Formula	Symmetry	Case	Functional	Remark	Result	measured
LaYCu2Hf4N8	Amm2	-	DFT (PBEsol)	-	volume per atom 12.1 Å3/atom	-
LaIrSiN	P4/nmm	-	DFT (r2SCAN)	-	a 4.017 Å; lattice constant c 8.222 Å	-
Cs2SiH6	Fm-3m	(110)-oriented surface, 5.9 Å thick film	HISS+SOC	-	theoretical E_g (direct) 3.677 eV	-
Fe2ZrO5	Cmcm	neutral O interstitial, 48-atom cell, from the pure elements	OFR2	doubtful: it includes the strain energy of another functional's geometry	formation energy 0.45 eV	-
In3Al2N2P3	R3m	(11-20)-oriented surface, 5.7 Å thick film	DFT (PBEsol)	-	electron affinity 4.55 eV	-
Hf2CoAl8	P4/mmm	-	hybrid DFT (HSE06)	-	density of states N(E) averaged over approximately E_F ± 0.4 eV 0.302 states/eV per atom	-
gray As	-	-	DFT-LDA	-	theoretical electronic band gap 0.00 eV	As (grey amorphous): band gap 1.2 eV (300 K)
TiGeTe4	-	neutral Te-on-Ti antisite in a sheet, 36-atom cell	DFT (PBEsol)	-	theoretical widest band gap in the vicinity of the Fermi level 0.300 eV; theoretical electronic gap between occupied and empty levels 0.300 eV	-